Computed values

HgZnCdSSe₂ (space group P1, #1) / PET-OMat-S+D3(BJ) (machine-learned potential) / volume: 25.6 Å³/atom
Ca₂Ag₅Zn₂ (space group P4/mmm, #123), substitutional gallium on the zinc site, site fraction 1/8 / DFT (r2SCAN) / substitution energy: -0.25 eV
Sr2NiCu3Si2 (space group P3m1), (11-20) surface, 10.2 Å film / DFT (r2SCAN) / density of states within about 0.2 eV of the Fermi level: 0.444 states/eV per atom
Pd₄Cu₃Ga₂ (space group P3̄m1, #164) / DFT (r2SCAN) / volume: 13.5 Å³/atom
Zr3GeO8 (space group I-42m), Rh substituting for Zr (8-fold site), 1 in 6 / vdW-DF-cx (remark: doubtful: it includes the strain energy of another functional's geometry) / substitution energy: 11.33 eV
Co2PdNi2 (space group I4/mmm), (110) surface, 3.6 Å film / DFT (PBEsol) / net magnetic moment: 1.11 μB/atom
Ca5Ag (space group C2/m), neutral Ca vacancy (10-fold site), 36-atom cell, Ag-rich / DFT (r2SCAN) / formation energy: 1.03 eV
Ca₄CuGa (space group I422, #97), neutral missing copper atom, 24-atom simulation cell, with respect to the elemental phases / DFT (r2SCAN) / formation energy: 0.21 eV
AgAl₇ (space group R3̄m, #166), substitutional gallium on the aluminum site (site 1 of 4), site fraction 1/28 / hybrid DFT (HSE06) / substitution energy: 0.15 eV
Sr₃Au₂Ga₄ (001) (space group C2/m, #12), 16.9 Å thin film / DFT (PBEsol) / work function: 2.56 eV
SrLaCuSe₃ (010) (space group P2₁/m, #11), 6.2 Å thin film / hybrid DFT (HSE06) / electron affinity: 2.93 eV
Mg₂Zr₃Pd₃ (space group P6₃/mcm, #193) / DFT (r2SCAN) / lattice constant a: 7.972 Å / lattice constant c: 5.467 Å